Computed values

[r2SCAN meta-GGA] monoclinic Fe2UO6 (space group P2_1/c): net magnetization = 0.00 Bohr magnetons per atom
[r2SCAN+rVV10] Tl3Cu2O4Br (space group P4/mmm): net magnetization = 0.00 Bohr magnetons per atom
[DFT (PBE)] monoclinic NaSbS2 (sodium metathioantimonite) (space group P2_1/c): net magnetization = 0.00 Bohr magnetons per atom
[r2SCAN+rVV10] rhombohedral WMoS3 (space group R3m): net magnetization = 0.00 Bohr magnetons per atom
[DFT (PBE)] triclinic CrSbS8 (space group P1): net magnetization = 0.00 Bohr magnetons per atom
[DFT (PBE)] tetragonal Cs3Sr2H7 (space group I4/mmm): net magnetization = 0.00 Bohr magnetons per atom
[r2SCAN+rVV10] rhombohedral SrSn2P2 (space group R-3m): net magnetization = 0.00 Bohr magnetons per atom
[r2SCAN meta-GGA] tetragonal Ag2CdGeS4 (space group I-42m): net magnetization = 0.00 Bohr magnetons per atom
[r2SCAN meta-GGA] triclinic Fe11Al5O24 (space group P1): net magnetization = 0.00 Bohr magnetons per atom
[r2SCAN+rVV10] trigonal LaMnI (space group P-3m1): net magnetization = 0.00 Bohr magnetons per atom
[r2SCAN meta-GGA] orthorhombic LuBS3 (space group Pna2_1): net magnetization = 0.00 Bohr magnetons per atom
[r2SCAN meta-GGA] monoclinic NaSr2OsO6 (space group P2_1/c): net magnetization = 0.10 Bohr magnetons per atom
[r2SCAN+U] cubic KBaCrF6 (space group F-43m) (remark: the magnetic order is undecided): net magnetization = 0.00 Bohr magnetons per atom
[DFT (PBE)] RbZr2N3 (space group I4/mmm): net magnetization = 0.00 Bohr magnetons per atom
[r2SCAN+D3] triclinic NaSb4F13 (space group P1): net magnetization = 0.00 Bohr magnetons per atom
[DFT (PBE)] trigonal La2Au7Sb3 (space group P321): net magnetization = 0.00 Bohr magnetons per atom
[DFT (PBE)] B2 TiZn (space group Pm-3m): net magnetization = 0.00 Bohr magnetons per atom
[DFT (PBE)] hexagonal Hf3Ru3SiP2 (space group P-62m): net magnetization = 0.00 Bohr magnetons per atom
[r2SCAN meta-GGA] monoclinic Dy4N2Se3 (space group C2/m) (remark: 4f moments left out): net magnetization = 0.00 Bohr magnetons per atom
[vdW-DF3-opt2] orthorhombic AgBiSCl2 (space group Cmcm): net magnetization = 0.00 Bohr magnetons per atom
[r2SCAN meta-GGA] ZnGeN2 (space group P-4m2): net magnetization = 0.00 Bohr magnetons per atom
[r2SCAN meta-GGA] cubic LiPbH3 (space group Pm-3m): net magnetization = 0.00 Bohr magnetons per atom
[r2SCAN+U] orthorhombic FeV2SbO8 (space group Immm): net magnetization = 0.00 Bohr magnetons per atom
[r2SCAN meta-GGA] Cs2CdMnF6 (space group Fm-3m): net magnetization = 0.00 Bohr magnetons per atom
[r2SCAN meta-GGA] hexagonal TiMoB4 (space group P6/mmm): net magnetization = 0.00 Bohr magnetons per atom
[r2SCAN meta-GGA] orthorhombic Na3GaSnO5 (space group Pna2_1): net magnetization = 0.00 Bohr magnetons per atom
[r2SCAN+rVV10] orthorhombic Na2MnSe2 (space group Ibam): net magnetization = 0.00 Bohr magnetons per atom
[HSE06 hybrid DFT] trigonal Lu2O2S (lutetium oxysulphide) (space group P-3m1): net magnetization = 0.00 Bohr magnetons per atom
[r2SCAN meta-GGA] orthorhombic Ba2Pt2Sn (space group Fdd2): net magnetization = 0.00 Bohr magnetons per atom
[r2SCAN+rVV10] hexagonal RbZn4As3 (space group P6_3/mmc): net magnetization = 0.00 Bohr magnetons per atom
[r2SCAN+rVV10] tetragonal LiLuS2 (space group I4_1/amd): net magnetization = 0.00 Bohr magnetons per atom
[r2SCAN meta-GGA] tetragonal BaZnSb (space group P4/nmm): net magnetization = 0.00 Bohr magnetons per atom